Within HSE06 on r2SCAN geometries, a Zn atom (bonded to 5 O; to 4 O without the defect; 2.90 Å from the defect) at interstitial H (charge +1; as a hydroxyl; nearest metals Zn at 2.3 Å, Ga at 2.4 Å, Zn at 2.8 Å, Zn at 2.9 Å and Zn at 3.1 Å) in a-InGaZnO4 at a low density of 5.53 g/cm³ (remark: such values missed their lab check; a learned potential made the glass) is found to have a C_Q (e²qQ/h) of ⁶⁷Zn of 20.0 MHz.
The reaction HF(g) → HF(surface, split or whole) on OH-terminated a-SiO2 with 0.7 HF/nm² adsorbed (rearranged structure) (1.45 nm² cell) was studied in RPBE//r2SCAN+rVV10 (remark: not checked against measurements; a rebuilt layer, which a real surface needn't reach; one patch of a glass that a learned potential made), where its mean reaction energy between zero coverage and this coverage equals -0.87 eV.
hcp Ru (10-12)[1-210] symmetric tilt grain boundary containing F (one solute atom per 0.69 nm²) was studied in r²SCAN (remark: this method missed its lab check), where its segregation energy at the most stable site, relative to a substitutional site in bulk Ru (negative = favorable segregation) equals -1.14 eV.
The initial uptake of tetrakis(ethylmethylamido)hafnium with no inhibitor on clean Mo(110) surface versus an a-SiO2 surface with 4.1 OH groups per nm² (precursor at 10 Pa) was studied in transition-state theory on rev-vdW-DF2//r2SCAN+rVV10 (no better than guessing on published processes) (remark: this method missed its lab check on sticking probabilities; first steps on ideal surfaces, not a film's selectivity; one patch of a glass that a learned potential made; the slab has a lower form; this approach missed its lab check on selectivity; uptake on Mo(110) may be too high; uptake on SiO2 may be too high), where its log10 of the Mo(110)/SiO2 uptake rate ratio at 150 °C equals 0.0, its log10 of the Mo(110)/SiO2 uptake rate ratio at 250 °C equals 0.0 and its log10 of the Mo(110)/SiO2 uptake rate ratio at 350 °C equals 0.0.
A (0001)-oriented surface of Ni2Al3 [P-3m1] (outer planes as cut: Ni/Al/Ni/Al at depths of 0.0/0.7/1.4/2.4 Å, axes: 4.0 × 4.0 × 4.9 Å) was studied in optB88-vdW//rev-vdW-DF2 (remark: not checked against measurements), where its workfunction equals 4.83 eV.
Sr-doped tetragonal (P42/nmc) Hf0.5Zr0.5O2 with Sr on 3.12% of cation sites and compensating vacancies on 1.56% of O sites (clamped to the polar phase's (111) plane at 0% biaxial strain, in its own lowest orientation, one quasi-random Zr16Hf15SrO63 cell) was studied in GGA-PBEsol (remark: not checked against measurements), where its mean optical dielectric constant equals 5.31.
Within HSE06 on r2SCAN geometries, an O atom (neighbours Ga at 1.79 Å (which has 3 O), Zn at 1.90 Å (4 O), In at 2.08 Å (6 O); 3.0 Å from the defect) at an O vacancy (charge +1; the missing O was bonded to 1 In, 1 Ga and 2 Zn; nearest metals Ga at 1.8 Å, In at 2.3 Å, Zn at 2.3 Å, Zn at 2.5 Å and Zn at 3.4 Å) in a-In–Ga–Zn–O with cation ratio In:Ga:Zn = 4:1:1 (remark: not checked against measurements; a learned potential made the glass; it may ionize in a larger cell; this form is never the stable one in HSE06) is found to have a ¹⁷O a_iso of -51.5 MHz, a smallest-magnitude ¹⁷O A-tensor principal component of -42.5 MHz, a ¹⁷O hyperfine principal value (intermediate in magnitude) of -43.1 MHz and a largest-magnitude principal value of the ¹⁷O hyperfine tensor of -69.0 MHz.
Within TASK on r2SCAN geometries, nitrogen-doped 4H-SiC (P6_3mc) containing 1.0×10²¹ cm⁻³ of substitutional N_C (2.08% of that sublattice) (periodic array of neutral dopants, site beside 4 Si (quasi-cubic), at the undoped r2SCAN lattice, site symmetry 3m, no spin-orbit coupling) (remark: the same calculation in HSE06 missed its lab check; another form is close in energy, and other methods may prefer it) is found to have a m*_opt ∥ c (undoped host, rigid bands, same n) of 0.554 m_0 and an optical mass tensor component normal to c for undoped host bands rigidly filled to the same electron density of 0.371 m_0.
CH2C(O)CHCO adsorbed on the Rh(111) surface was studied in r2SCAN+rVV10//rev-vdW-DF2 (remark: the same calculation in rev-vdW-DF2 missed its lab check; the slab's lower magnetic state isn't used), where its ΔE_form with CH4, H2O and H2 gases as the energy reference equals 4.57 eV.
Within scalar-relativistic LDA, an isolated pair of neutral C and Lu atoms (lowest electronic state found, head-on collision, by centre-of-mass energy) (remark: not checked against measurements) is found to have an apsis of the collision at 1000 eV of 0.4327 angstrom and an apsis of the collision at 3000 eV of 0.2874 angstrom.
Pca2₁ ZrO2 with 6.25% Y on cation sites and 3.12% F on anion sites (stress-free, one quasi-random Zr30Y2O62F2 cell) was studied in r2SCAN+rVV10, where its density ρ equals 5.971 g cm⁻³ and its effective polar vibrational mode frequency equals 303 cm⁻¹.
Within rev-vdW-DF2, Mo((CH3)3CN) adsorbate on Mo3Si(110) with Si termination is found to have a d(Mo–N) in the adsorbate of 2.04 angstrom and a d(C–N) in the adsorbate of 1.49 angstrom.
Within r2SCAN with HSE06 band edges, interstitial N in alpha-Al2O3 [R-3c] (remark: a lower state may be missing; the guest may have taken a host atom's site; a further charge may be stable) is found to have a lowest stable defect charge state of -3 e.
Within r2SCAN+rVV10//rev-vdW-DF2, Si(CH3)3* → Si(CH3)2* + CH3* on W(110) (remark: the same calculation in rev-vdW-DF2 missed its lab check) is found to have a forward barrier Ea,fwd, referenced to the adsorbed reactant of 0.51 eV.
NH2⁺ formation by elimination of neutral Mo(NH2)3 from gas-phase Mo(NH2)4⁺ was studied in ωB97M-V//ωB97X-D3(BJ) (remark: not checked against measurements), where its dissociation energy at 0 K equals 8.15 eV.
One Cl atom captured by the Zr monovacancy in zirconium(III) nitride [Fm-3m] (Cl next to 6 N and 4 Zr) was studied in r²SCAN, where its lowest of the three local vibrational mode energies of Cl (host atoms fixed) equals 31 meV, its energy quantum of the second-highest of the three localised chlorine vibrations with the host held fixed equals 31 meV and its vibrational quantum hν of Cl in a rigid host (stiffest of three modes) equals 42 meV.
Within r²SCAN, a free-standing 0.21 nm thick (110) film of RuSi [Pm-3m] (1 atomic layer) (remark: not checked against measurements; magnetic here, unlike the bulk, perhaps spuriously) is found to have a per-atom excess energy E_exc vs. bulk (0 K) of 1.529 eV/atom and an excess energy per unit nominal surface area at 0 K of 2.04 J/m².
a polycrystalline fcc Ir conductor line with an insulating liner 2 nm thick (trench twice as deep as wide, 295 K, diffuse walls, grains as long as the conductor is wide) was studied in LAK + a Boltzmann-Landauer line model (remark: not checked against measurements; some of the line model's inputs missed their lab checks; the functionals differ widely on the bulk resistivity), where its unit-length resistance of the line at a trench width of 10 nm equals 1950 Ω/μm, its unit-length resistance of the line at a trench width of 15 nm equals 467 Ω/μm, its unit-length resistance of the line at a trench width of 20 nm equals 195 Ω/μm and its unit-length resistance of the line at a trench width of 50 nm equals 18.2 Ω/μm.
The reaction Ga(CH3)3(g) → Ga(CH3)2* + CH3* (dissociative adsorption; Ga(CH3)2 goes to the Si rest atom and CH3 to the Si adatom) at an adatom and the nearest rest atom (bare Si and bare Si) on clean Si(111)-2×2 with adatoms (1.54 nm² cell) was studied in r2SCAN+rVV10 (remark: this method missed its lab check on barriers), where its intrinsic activation energy (adsorbed state to transition state) equals 0.18 eV, its transition-state energy relative to the separated reactants equals -0.89 eV and its reverse activation barrier Ea,r equals 1.69 eV.
Within DD-r2SCAN, interstitial B in 4H-SiC [P63mc] (net spin 1 μB at charge 0 and 0 μB at charge -1) (remark: one charge is never the lowest (negative U); such values missed their lab check) is found to have a relaxation energy in charge state 0, from the equilibrium geometry of charge state -1 of 0.75 eV, a SHR in charge state 0, from the geometry of charge state -1 of 20, an energy of the effective phonon mode at charge 0, 1D configuration coordinate for the 0/-1 transition of 35 meV, a relaxation energy in charge state -1, from the equilibrium geometry of charge state 0 of 1.00 eV, a SHR in charge state -1, from the geometry of charge state 0 of 14 and an energy of the effective phonon mode at charge -1, 1D configuration coordinate for the 0/-1 transition of 66 meV.
Within binary-encounter-Bethe (BEB) theory on Hartree-Fock orbitals with an ωB97M-V threshold, gaseous SiMe3(OAc) (name: (acetato)trimethylsilane) (remark: not checked against measurements) is found to have a maximum total electron-impact ionization cross section of 18.5 Å² and an energy of the electron-impact ionisation cross-section maximum of 79 eV.
A top Hf atom (originally bonded to 5 O) carrying 3 CF3COO (the surface has 3 H on its O atoms) on bare a-HfO2 slab (1.19 nm² cell) was studied in r2SCAN+rVV10 (remark: a state may be metastable; one patch of a glass that a learned potential made), where its atoms-in-molecules (AIM) Bader charge of Hf equals 2.77 e, its total Bader charge on the ligands equals -2.33 e, its Hf atom outward displacement equals 0.54 angstrom, its length of the shortest bond between Hf and a surface atom equals 2.00 angstrom and its number of bonds still linking the Hf atom to the surface equals 5.
Within r2SCAN-D4//ωB97X-D3(BJ), the gas-phase reaction GeCl4 + HCOOH → GeCl3OCHO + HCl (remark: the same calculation in ωB97M-V missed its lab check on activation energies) is found to have an enthalpy of activation at 298 K (singlet pathway, from separated reactants) of 56.4 kJ mol⁻¹.
Within r2SCAN+rVV10, one vanadium atom on an unsupported 1H-phase WSe2 monolayer with one selenium vacancy on the upper side (at the transition state for passing through) is found to have a z (mid-plane of the sheet = 0) of 0.60 angstrom, a Bader effective charge of V, positive for electron loss of 0.97 e, a Hirshfeld atomic spin moment, V of 0.56 μ_B, a net spin moment of 1 μ_B, a closest V–W distance of 2.38 angstrom and a closest V–Se distance of 2.47 angstrom.
Zn on Mo's site at the top of the slip by 1/2[11-1] on (112) in Mo [Im-3m] was studied in PBEsol on r2SCAN geometries (remark: not checked against measurements), where its segregation energy at the site closest to the fault plane (negative = bound) equals -0.616 eV.
A Cl atom (in Cl4W; bonded to W, and to Ru of the surface) of reacted WCl6 (split into Cl4W (on Al and Ru) and 2 × Cl (on Al and Ru)) on RuAl(110) (clean surface) (coverage 1.00 per nm²) was studied in PBEsol ΔSCF on r2SCAN+rVV10 geometries (remark: not checked against measurements; other products may be lower), where its Cl 2p3/2 binding energy shift relative to Cl bonded to W in gas-phase WCl6 (work function of the adsorbate-free surface added) equals -2.04 eV.
Within BEEF-vdW on rescaled rev-vdW-DF2 geometries, substitutional Ni at the Si site 0.6 Å below the Co/Si-terminated CoSi(100) surface (remark: the same calculation in rev-vdW-DF2 missed its lab check on pure metals) is found to have a ΔE_seg (this site minus the equivalent site at 4.4 Å depth) of -0.16 eV.
substitutional vanadium (V on Mo) in free-standing 1L 2H-MoSe2 was studied in dielectric-dependent range-separated hybrid r2SCAN (remark: such values missed their lab check), where its (1+/0) defect level above the top of the valence band equals 0.15 eV, its (1+/0) defect level below the bottom of the conduction band equals 2.28 eV, its position of the +1/0 defect transition level relative to E_vac equals -5.83 eV, its (0/1−) defect level above the top of the valence band equals 0.91 eV, its (0/1−) defect level below the bottom of the conduction band equals 1.52 eV and its position of the 0/-1 defect transition level relative to E_vac equals -5.07 eV.
A Ga atom (neighbours O at 1.81, 1.85, 1.88 and 1.94 Å; nearest metal Ga at 2.79 Å; 4.61 Å from the defect) at an O vacancy holding one H (charge 0; as H on metal; the missing O was bonded to 2 Ga and 1 Zn; nearest metals Zn at 1.9 Å, Ga at 2.0 Å, Ga at 2.5 Å, Ga at 2.7 Å and Ga at 3.2 Å) in a-GaZnO (Ga:Zn = 2:1) was studied in LAK on r2SCAN geometries (remark: a learned potential made the glass; this form is never the stable one in HSE06), where its s contribution to the local spin moment in the PAW sphere equals 0.001 electrons, its p component of the local spin magnetization in the PAW sphere equals 0.000 electrons and its spin-up minus spin-down d occupation in the atom's PAW sphere equals 0.001 electrons.
the reaction W(CO)6(g) + 4 SiH3Cl(g) → WSi2(s) + 2 SiCl2(g) + 6 CO(g) + 6 H2(g) was studied in rev-vdW-DF2 (remark: this method missed its lab check, putting depositions too far uphill), where its reaction energy (electronic) equals 6.24 eV, its Gibbs free energy change at 200 °C for gaseous reactants and products each at 1 bar equals 0.07 eV, its Gibbs free energy change at 300 °C for gaseous reactants and products each at 1 bar equals -1.08 eV and its Gibbs free energy change at 400 °C for gaseous reactants and products each at 1 bar equals -2.23 eV.
gas-phase dissociative attachment (e + SiCl2(OSiH3) → SiH3O + SiCl2⁻) was studied in PBE0-D3(BJ)//ωB97X-D3(BJ) (remark: not checked against measurements), where its minimum energy thermochemically required for the reaction at 0 K equals 2.49 eV.
Sc- and V-codoped o-ZrO2 (Pca2₁), Sc at 6.25% and V at 6.25% of the cation sublattice (stress-free, one quasi-random Zr28Sc2V2O64 cell) was studied in r2SCAN+rVV10 (remark: not checked against measurements), where its computed Eg (counting any defect levels) equals 2.21 eV.